DFT results

compound, symmetry, functional, remark, excess enthalpy over a mechanical mixture of P3̄m1 CaZn₂P₂ and P3̄m1 SrZn₂P₂ [meV/atom]
SrCaZn₄P₄, C2/m, PBEsol+U, doubtful: it includes the strain energy of another functional's geometry, 5.680